compound & system & functional & remark & ¹⁷O quadrupole coupling C_Q (eQV_zz/h) [MHz] & η (EFG) \\
\hline
a-InGaZnO$_4$ obtained at a quenching rate of 270 K ps⁻¹ & O atom (neighbours Ga at 1.78 Å (which has 4 O), Zn at 1.89 Å (4 O), Zn at 1.96 Å (6 O); 3.32 Å from the defect) at an O vacancy (charge +2; the missing O was bonded to 1 Ga and 2 Zn; nearest metals Ga at 2.0 Å, Ga at 3.0 Å, Zn at 3.0 Å, Zn at 3.0 Å and Ga at 3.1 Å) & r2SCAN & such values missed their lab check; a learned potential made the glass; includes a lasting rearrangement of the glass & 5.66 & 0.24 \\